Simulation summary

| crystal | space group | theory | HSE06 rms displacement of Li along one axis at 298 K [Å] | average vibrational frequency of Li (HSE06) [cm⁻¹] |
|---|---|---|---|---|
| hexagonal Li2O2 | P63/mmc | harmonic phonons in HSE06 (as a correction to r²SCAN's) | 0.111 | 402 |